evGW0@r²SCAN gives Li$_{4}$Sr$_{4}$Bi$_{3}$Sb in I4mm, no. 107 (remark: doubtful: differences from other cells or methods may come from unequal k-meshes, smearings or other settings) a computed band gap of 1.38 eV.
HSE06 gives Fe$_{5}$Ga in C2/m, no. 12 (spin-paired calculation) a density of states N(E) averaged over approximately E$_{F}$ ± 0.2 eV of 0.602 states/eV per atom.
BLYP gives Mn$_{5}$Pt$_{4}$Au in P4/mmm, no. 123 (spin-paired calculation) (remark: doubtful: it includes the strain energy of another functional's geometry) a total energy relative to the ferromagnetically initialized calculation of 970.3 meV per Mn atom.
r2SCAN gives Cd$_{2}$Hg$_{4}$S$_{3}$Se$_{3}$ in Cm, no. 8 (-1.6% (100) biaxial strain) an atomic volume of 27.4 Å^3/atom.